DFT results

Within revPBE, the (001) surface of rock-salt SnTe in Fm-3m (15.7 Å film) is found to have an electron affinity of 3.64 eV. Experiment gives SnTe (cubic, Fm-3m) an electron affinity of 4.5 eV (298 K). An O atom occupying a F lattice site in RhF3 in R-3c, #167 (O doping level: 16.7%) was studied in DFT-r2SCAN, where its net spin moment of the cell equals 1 μB and its largest spin moment on one atom equals 0.451 μB. An In atom occupying a Sn lattice site (site 2 of 6) in ordered Sn0.375Ge0.625 in P3m1, #156 (In doping level: 16.7%) was studied in rSCAN, where its calculated gap between filled and empty levels equals 0.000 eV. Within DFT-r2SCAN, a neutral Ge monovacancy (site 5 of 6) in SnSi5Ge6 in P3m1, #156 (48-atom supercell, elemental reference states) (remark: doubtful) is found to have a formation energy of 0.97 eV. Within DFT-PBEsol, a 2D sheet of 6H-CdI2 in P-3m1, #164 (3-layer stack) is found to have an electron affinity of 4.14 eV. BaTaO3 in Pm-3m, #221 was studied in SevenNet-0 (machine-learned potential), where its bulk modulus equals 169 GPa. the (001) rock-salt InN surface in Fm-3m, #225 (4.7 Å thick) was studied in LDA (VWN) (remark: doubtful), where its density of states within about 0.2 eV of the Fermi level equals 0.117 states/eV per atom. Within rVV10, a vanadium atom occupying a Mo lattice site in WMoSSe3 in Pmn21, #31 (1-in-4 replacement) (remark: doubtful) is found to have a net spin moment of the cell of 0.234 μB and a largest spin moment on one atom of 0.115 μB.